Simulation summary

At the r2SCAN level, P substituting for C at the (0001) single Shockley-type stacking fault, (4,2) in Zhdanov notation, in SiC [P6₃mc, hexagonal] (6H polytype, Zhdanov symbol read towards the Si-terminated face, charge state q = +1) (remark: not checked against measurements) shows a dopant segregation energy at the site closest to the fault plane, taken from the side of the polar fault with the lower dopant energy, negative values meaning segregation is favored of 0.081 eV and a minimum segregation energy over sites near the planar fault, for the side of the polar fault on which the defect has the lower energy, negative if bound to the fault of -0.029 eV.
At the r2SCAN level, Fe on Cu's site at the top of the slip by 1/6[11-2] on (111) in Cu [Fm-3m] (remark: not checked against measurements) shows a segregation energy at the site closest to the fault plane (negative = bound) of -0.011 eV and a Δγ per 1% of sites (dilute random solution estimate) of -0.8 mJ/m².
According to PBEsol on r2SCAN geometries, substitutional Zr on the Ru site at the maximum of the generalized stacking fault energy (GSFE) curve for 1/3[11̄00] slip on the (0001) plane in Ru [P6₃/mmc, hexagonal] (remark: not checked against measurements; the reference site may not be converged) has a segregation energy at the site closest to the fault plane (negative = bound) of -0.705 eV.